Simulation summary

Calculations on an H atom (neighbours Ga at 1.54 Å (which has 3 O), Ga at 1.94 Å (5 O); nearest O at 2.34 and 2.57 Å) at an O vacancy holding one H (charge 0; as H on metal; the missing O was bonded to 1 In and 2 Ga; nearest metals Ga at 1.7 Å, Ga at 1.9 Å, Ga at 3.0 Å, Ga at 3.2 Å and In at 3.3 Å) in amorphous In-Ga oxide (In:Ga = 1:2) with DFT (r2SCAN) (remark: not checked against measurements; a learned potential made the glass; it may ionize in a larger cell; this form is never the stable one in HSE06) yield a ¹H isotropic hyperfine coupling constant of 3.8 MHz, a principal value of A(¹H) with the smallest magnitude of 2.6 MHz, a middle eigenvalue of the ¹H hyperfine matrix (ordered by magnitude) of 3.2 MHz and a principal value of A(¹H) with the largest magnitude of 5.5 MHz. Calculations on an H atom (neighbours Ga at 1.67 Å (which has 3 O), Ga at 1.90 Å (2 O); nearest O at 2.66 and 2.75 Å) at an O vacancy holding one H (charge 0; as H on metal; the missing O was bonded to 2 Ga and 1 Zn; nearest metals Ga at 2.1 Å, Ga at 2.5 Å, Zn at 2.7 Å, Ga at 3.4 Å and In at 3.4 Å) in low-density amorphous structure of InGaZnO4 at 5.24 grams per cubic centimetre with LAK on r2SCAN geometries (remark: not checked against measurements; a learned potential made the glass; this form is never the stable one in HSE06) yield a ¹H isotropic hyperfine coupling constant of 45.3 MHz, a principal value of A(¹H) with the smallest magnitude of 37.7 MHz, a middle eigenvalue of the ¹H hyperfine matrix (ordered by magnitude) of 39.0 MHz and a principal value of A(¹H) with the largest magnitude of 59.2 MHz. With LAK on r2SCAN geometries, we obtain for an H that isn't a hydroxyl's at an O vacancy holding one H (charge 0; with one electron trapped on metals) in amorphous ternary oxide containing gallium and zinc in a mole ratio of 1 to 1 (remark: not checked against measurements; a learned potential made the glass; such forms are almost never the stable ones; some sites may ionize in a larger cell; some sites aren't minima in HSE06) a mean ¹H Fermi contact hyperfine coupling across 33 sites of 61 MHz, a lowest of 33 site values of the isotropic ¹H hyperfine parameter of -57 MHz, a highest isotropic hyperfine constant a_iso of ¹H across 33 sites of 250 MHz, a variability (1 SD) of the Fermi contact term of the ¹H hyperfine interaction across 33 sites of 64 MHz, a ¹H A_iso, averaged over the 3 sites where it is bonded to 1 Ga of 68 MHz and a ¹H A_iso, averaged over the 9 sites where it is bonded to 2 Ga of 55 MHz. Calculations on an H atom (nearest O at 0.982 and 2.42 Å; its O has Ga at 1.92 Å (which has 3 O), In at 2.13 Å (6 O)) at an O vacancy with one H 3.1 Å away (charge 0; as a hydroxyl; the missing O was bonded to 1 In and 2 Ga; the metals nearest to the vacant site are Ga at 1.5 Å, Ga at 1.5 Å, Ga at 3.0 Å, In at 3.0 Å and In at 3.4 Å) in amorphous ternary oxide containing indium and gallium in a mole ratio of 1 to 5 with LAK on r2SCAN geometries (remark: not checked against measurements; a learned potential made the glass; this form is never the stable one in HSE06) yield a ¹H isotropic hyperfine coupling constant of -30.2 MHz, a principal value of A(¹H) with the smallest magnitude of 16.6 MHz, a middle eigenvalue of the ¹H hyperfine matrix (ordered by magnitude) of -50.0 MHz and a principal value of A(¹H) with the largest magnitude of -57.2 MHz. With DFT (r2SCAN), we obtain for an H atom (neighbours Zn at 1.68 Å (which has 3 O), Zn at 1.70 Å (3 O); nearest O at 2.52 and 2.62 Å) at an O vacancy with one H 3.4 Å away (charge 0; as H on metal; the missing O was bonded to 1 Ga and 3 Zn; the metals nearest to the vacant site are Ga at 1.6 Å, Zn at 1.9 Å, Zn at 2.4 Å, Zn at 2.5 Å and Zn at 3.3 Å) in amorphous ternary oxide containing gallium and zinc in a mole ratio of 1 to 5 (remark: not checked against measurements; a learned potential made the glass; the structure isn't a minimum in HSE06; this form is never the stable one in HSE06) a ¹H isotropic hyperfine coupling constant of 5.4 MHz, a principal value of A(¹H) with the smallest magnitude of 4.3 MHz, a middle eigenvalue of the ¹H hyperfine matrix (ordered by magnitude) of 4.6 MHz and a principal value of A(¹H) with the largest magnitude of 7.3 MHz. Calculations on an H atom (neighbours Ga at 1.57 Å (which has 4 O); nearest O at 2.29 and 2.64 Å) at an O vacancy with one H 3.7 Å away (charge 0; as H on metal; the missing O was bonded to 1 In and 2 Ga; the metals nearest to the vacant site are In at 1.7 Å, Ga at 1.8 Å, In at 2.7 Å, Ga at 2.8 Å and Ga at 3.2 Å) in a-In–Ga–Zn–O with cation ratio In:Ga:Zn = 1:2:1 with DFT (r2SCAN) (remark: not checked against measurements; a learned potential made the glass; it may ionize in a larger cell; this form is never the stable one in HSE06) yield a ¹H isotropic hyperfine coupling constant of 18.3 MHz, a principal value of A(¹H) with the smallest magnitude of 17.3 MHz, a middle eigenvalue of the ¹H hyperfine matrix (ordered by magnitude) of 17.5 MHz and a principal value of A(¹H) with the largest magnitude of 20.0 MHz. Calculations on an H atom (neighbours Ga at 1.76 Å (which has 4 O), In at 1.84 Å (5 O); nearest O at 2.30 and 2.33 Å) at an O vacancy with one H 3.4 Å away (charge 0; as H on metal; the missing O was bonded to 2 In and 2 Ga; the metals nearest to the vacant site are Ga at 1.9 Å, In at 2.0 Å, Zn at 2.2 Å, Ga at 2.9 Å and Zn at 3.7 Å) in a-In–Ga–Zn–O with cation ratio In:Ga:Zn = 3:2:1 with LAK on r2SCAN geometries (remark: not checked against measurements; a learned potential made the glass; this form is never the stable one in HSE06) yield a ¹H isotropic hyperfine coupling constant of 23.8 MHz, a principal value of A(¹H) with the smallest magnitude of 22.0 MHz, a middle eigenvalue of the ¹H hyperfine matrix (ordered by magnitude) of 22.7 MHz and a principal value of A(¹H) with the largest magnitude of 26.6 MHz.